formula	symmetry	functional	result
FeY3La3Sb2	No. 189	r2SCAN meta-GGA	largest atomic magnetic moment 2.88 μB; μ_0M_s 0.00 T; magnitude of the spin polarisation of the Fermi-level density of states 0.0 %; FM stabilisation energy against the most favourable competing order -56 meV per magnetic atom
V2Br5Cl	No. 8	r2SCAN+U+rVV10	calculated minimum direct band gap 0.98 eV